Computed values

ordered Ga₀.₅In₀.₅As₀.₅Sb₀.₅ (R3m, rhombohedral), (11-20) surface plane, 8.8-Å-thick slab by DFT-PBE -> electron affinity χ 4.02 eV